First-principles data

PBE gives manganese monoselenide in No. 216 (no spin) (remark: doubtful: it includes the strain energy of another functional's geometry) a total energy relative to the ferromagnetically initialized calculation of 917.8 meV per Mn atom.